Computed values

Q: What does HSE06//r2SCAN+rVV10 give for the removal of one surface atom as SiF2(g) on Si(100)-(2×1), with one Br on each dimer atom, after replacing 5.1 Br per nm² by F (1.18 nm² cell) (remark: not checked against measurements; an upper bound)?
A: The removal energy (at the easiest site found, with any ligands taken from the surface) is 4.70 eV.

Task: estimate the r2SCAN+rVV10 result for the removal of one surface atom as IrF4(g) on F-covered Ir(100) at a coverage of 10.2 F atoms/nm², starting from the clean surface (A = 1.18 nm² per surface cell) (remark: not checked against measurements; an upper bound).
Answer: removal energy (at the easiest site found, with any ligands taken from the surface) 4.87 eV

Task: estimate the RPBE//r2SCAN+rVV10 result for the removal of one surface atom as GeCl2(g) on Ge(110), with one H on each top Ge atom, after adsorbing 2.9 HCl per nm² (1.36 nm² cell) (remark: not checked against measurements; a rebuilt layer, which a real surface needn't reach; an upper bound).
Answer: removal energy (at the easiest site found, with any ligands taken from the surface) 0.11 eV

Q: What does RPBE//r2SCAN+rVV10 give for the removal of one surface atom as H2O(g) on initially clean rutile SnO2(110) with 2.3 adsorbed HF molecules per nm² (A = 1.29 nm² per surface cell) (remark: not checked against measurements; an upper bound; sensitive to the slab's thickness)?
A: The removal energy (at the easiest site found, with any ligands taken from the surface) is 2.77 eV.

Q: What does r2SCAN+rVV10 give for the removal of one surface atom as SiF(g) on 7.5 F/nm² adsorbed on the initially bare 4H-SiC (11-20) surface (A = 1.07 nm² per surface cell) (remark: not checked against measurements; an upper bound)?
A: The removal energy (at the easiest site found, with any ligands taken from the surface) is 5.19 eV.

Task: estimate the HSE06//r2SCAN+rVV10 result for the removal of one surface atom as SiBr4(g) on initially pristine (10-10) surface of β-Si3N4 in which 3.0 nitrogen atoms per nm² have each been exchanged for 3 Br (A = 1.32 nm² per surface cell) (remark: not checked against measurements; a rebuilt layer, which a real surface needn't reach; an upper bound; this coverage is unstable against its neighbours, or a lower structure was missed).
Answer: removal energy (at the easiest site found, with any ligands taken from the surface) 4.60 eV

Q: What does rev-vdW-DF2//r2SCAN+rVV10 give for the removal of one surface atom as VCl(g) on VN(100), initially unterminated, after 6.0 N/nm² were exchanged for 3 Cl each (A = 0.67 nm² per surface cell) (remark: not checked against measurements; a rebuilt layer, which a real surface needn't reach; an upper bound; its electronic state is in doubt)?
A: The removal energy (at the easiest site found, with any ligands taken from the surface) is 4.90 eV.

Q: What does RPBE//r2SCAN+rVV10 give for the removal of one surface atom as AuI(g) on I-covered Au(100) at a coverage of 0.7 I atoms/nm², starting from the clean surface (A = 1.34 nm² per surface cell) (remark: not checked against measurements; an upper bound)?
A: The removal energy (at the easiest site found, with any ligands taken from the surface) is 2.17 eV.

Q: What does r2SCAN+rVV10 give for the removal of one surface atom as Ru(g) on I-covered Ru(10-10) at a coverage of 1.1 I atoms/nm², starting from the clean surface (A = 0.92 nm² per surface cell) (remark: not checked against measurements; an upper bound; its electronic state is in doubt; r2SCAN+rVV10's magnetism here may be an artefact)?
A: The removal energy (at the easiest site found, with any ligands taken from the surface) is 7.82 eV.

Task: estimate the HSE06//r2SCAN+rVV10 result for the removal of one surface atom as PBr3(g) on initially bare InP(110), after adsorbing 4.1 Br per nm² (1.47 nm² cell) (remark: not checked against measurements; a rebuilt layer, which a real surface needn't reach; an upper bound).
Answer: removal energy (at the easiest site found, with any ligands taken from the surface) 5.55 eV

Q: What does HSE06//r2SCAN+rVV10 give for the removal of one surface atom as TiCl4(g) on tetragonal SrTiO3(001), SrO-ended, hydroxylated and restructured, bearing OH bridged between two Sr as well as lattice OH, with 6.6 OH nm⁻² replaced by Cl (A = 1.21 nm² per surface cell) (remark: not checked against measurements; a rebuilt layer, which a real surface needn't reach; an upper bound)?
A: The removal energy (at the easiest site found, with any ligands taken from the surface) is 7.44 eV.

Q: What does r2SCAN+rVV10 give for the removal of one surface atom as Rh(g) on initially bare Rh(100), after adsorbing 7.0 N per nm² (1.15 nm² cell) (remark: not checked against measurements; an upper bound; its electronic state is in doubt; r2SCAN+rVV10's magnetism here may be an artefact)?
A: The removal energy (at the easiest site found, with any ligands taken from the surface) is 6.41 eV.

Task: estimate the RPBE//r2SCAN+rVV10 result for the removal of one surface atom as NbBr3(g) on Br-covered Nb(110) at a coverage of 4.3 Br atoms/nm², starting from the clean surface (A = 0.92 nm² per surface cell) (remark: not checked against measurements; an upper bound).
Answer: removal energy (at the easiest site found, with any ligands taken from the surface) 6.94 eV

Task: estimate the HSE06//r2SCAN+rVV10 result for the removal of one surface atom as H2O(g) on rearranged form of fluorinated α-Al2O3(1-102), with terminal F and bridging F, after adsorbing 6.6 HF per nm² (A = 1.22 nm² per surface cell) (remark: not checked against measurements; a rebuilt layer, which a real surface needn't reach; an upper bound).
Answer: removal energy (at the easiest site found, with any ligands taken from the surface) 1.81 eV

Q: What does HSE06//r2SCAN+rVV10 give for the removal of one surface atom as CBr(g) on diamond(100)-(2×1), with one H on each dimer atom, after replacing 4.0 H per nm² by Br (A = 1.01 nm² per surface cell) (remark: not checked against measurements; an upper bound)?
A: The removal energy (at the easiest site found, with any ligands taken from the surface) is 9.55 eV.

Q: What does r2SCAN+rVV10 give for the removal of one surface atom as Zr(g) on initially bare ZrN(100), after adsorbing 2.4 I per nm² (0.84 nm² cell) (remark: not checked against measurements; an upper bound)?
A: The removal energy (at the easiest site found, with any ligands taken from the surface) is 9.04 eV.

Task: estimate the rev-vdW-DF2//r2SCAN+rVV10 result for the removal of one surface atom as GaF(g) on initially bare GaAs(110), after adsorbing 5.9 F per nm² (1.35 nm² cell) (remark: not checked against measurements; a rebuilt layer, which a real surface needn't reach; an upper bound).
Answer: removal energy (at the easiest site found, with any ligands taken from the surface) 1.91 eV

Q: What does rev-vdW-DF2//r2SCAN+rVV10 give for the removal of one surface atom as GaCl3(g) on GaN(10-10) with one OH on each top Ga and one H on each top N, after adsorption of 4.1 HCl per nm² (A = 0.99 nm² per surface cell) (remark: not checked against measurements; a rebuilt layer, which a real surface needn't reach; an upper bound)?
A: The removal energy (at the easiest site found, with any ligands taken from the surface) is 2.10 eV.

Q: What does RPBE//r2SCAN+rVV10 give for the removal of one surface atom as H2O(g) on initially bare anatase TiO2(001), after adsorbing 3.1 HCl per nm² (1.28 nm² cell) (remark: not checked against measurements; a rebuilt layer, which a real surface needn't reach; an upper bound; the starting surface has a lower form)?
A: The removal energy (at the easiest site found, with any ligands taken from the surface) is 0.51 eV.

Task: estimate the RPBE//r2SCAN+rVV10 result for the removal of one surface atom as CuCl(g) on initially bare Cu2O(111), after adsorbing 2.4 HCl per nm² (1.24 nm² cell) (remark: not checked against measurements; a rebuilt layer, which a real surface needn't reach; an upper bound).
Answer: removal energy (at the easiest site found, with any ligands taken from the surface) 2.22 eV